DFT results

[HSE06] wurtzite aluminum nitride, Ca_Al-Zn_Al, charge +1, spin 3/2, about Cs symmetry, nucleus: N with 3 Al at 1.90 to 1.95 Å and 1 Ca at 2.22 Å, with the most spin, mean of 2 alike (remark: a state with opposed spins is lower; the ground state is unsure): ¹⁴N Fermi contact hyperfine constant = 7.58 MHz, ¹⁴N anisotropic hyperfine constant b (A∥ = a + 2b) = 11.8 MHz, e²Qq/h (¹⁴N) = 5.21 MHz, EFG asymmetry (Vxx − Vyy)/Vzz = 0.01, Voronoi spin population of the atom = 0.747 electrons, s-orbital spin population in the atom's PAW sphere = 0.018 electrons